First-principles data

HSE06+TS (on r²SCAN+D4's structures) run on BiAsO3 (Pna2_1), scheme: MBD-FI, parts: layers finished: interlayer binding energy at the HSE06+TS level = 20.5 meV/Å²
HSE06+TS run on rhombohedral Sb2Te3, scheme: MBD-FI, parts: layers finished: interlayer binding energy at the HSE06+TS level = 16.2 meV/Å²
HSE06+TS run on GaSiTe (R-3m), scheme: MBD-FI, parts: layers finished: interlayer binding energy at the HSE06+TS level = 19.3 meV/Å²